DFT results

Yb3BiRu4O14 in R-3m | r²SCAN | electrons per atom (filled shells, Bi 6p): 1.2 | band centre from the Fermi level (filled shells, Bi 6p): -5.22 eV | electrons per atom (filled shells, Ru 4d): 5.8 | band centre from the Fermi level (filled shells, Ru 4d): -3.83 eV | electrons per atom (filled shells, O 2p): 4.9 | band centre from the Fermi level (filled shells, O 2p): -4.42 eV